## MgMn6(PO4)6 in P1
r²SCAN+U shifted to the HSE06 gap results
calculated absorption onset energy minus bandgap: 0.01 eV
photon energy hν at the 10 per micron onset of direct absorption: 1.94 eV
direct absorption coefficient at 589 nm: 9.0 per μm
photovoltaic efficiency limit of a 0.5 μm film from direct optical transitions: 21.6 %

## NbTaP in Pnma
r²SCAN results
electric field gradient Vzz at Ta: -7.32 ×10²¹ V/m²
η of the EFG at Ta: 0.57
Ta quadrupolar coupling constant CQ (absolute value): 561 MHz
highest-frequency Ta NQR line: 116 MHz
electric field gradient Vzz at Nb: -1.10 ×10²¹ V/m²
η of the EFG at Nb: 0.22

## Li4Mn3VP4O16 in Pm
r²SCAN+U shifted to the HSE06 gap results
RI at 589 nm (along b): 1.69
n(589 nm) at 23° from c: 1.70
refractive index at 589 nm for light polarized at 23° to a: 1.71

## GaNaK2O3 in Cmme
r²SCAN results
energy above the convex hull: 0.0 meV per atom
crystal binding energy relative to isolated atoms: 3.82 eV/atom
density ρ: 3.26 g/cm^3

## Sr5InGa5 in P-6m2
r²SCAN results
unscreened plasma energy of the conduction electrons: 2.58 eV
minimum principal-axis bare plasma energy ħω_p,min: 2.51 eV
lowest volume plasmon energy Ep: 11.21 eV
localised surface plasmon Q factor (−ε1/ε2) for 633 nm light: 0.12
solar absorptance αs (opaque): 44 %
visible light transmittance of a 10 nm film: 27 %

## Ru7Ca2O18 in P-1
r²SCAN shifted to the HSE06 gap results
long-wavelength limit of the optical refractive index n∞: 3.71
optical dielectric constant: 13.7
refractive index n (λ = 589 nm): 3.98
birefringence Δn at long wavelengths: 0.383
birefringence value (Δn) at λ = 589 nm: 1.951
photon energy hν at the 1 per micron onset of direct absorption: 1.21 eV

## InTi3 in I4/mmm
r²SCAN results
electric field gradient Vzz at In: 1.99 ×10²¹ V/m²
η of the EFG at In: 0.23
In quadrupolar coupling constant CQ (absolute value): 37.1 MHz
highest-frequency In NQR line: 6.15 MHz

## RhBa8As3Cl4 in R-3m
r²SCAN+rVV10 results
electron DOS mass mde: 2.0 m_e
electron effective density of states (Nc) at room temperature: 7.1e+19 cm^-3
energy difference between the first and second conduction bands: 0.00 eV
effective mass of a hole (m*h): 4.3 m_e
hole density-of-states effective mass: 11 m_e
300 K effective density of valence-band states NV: 8.9e+20 cm^-3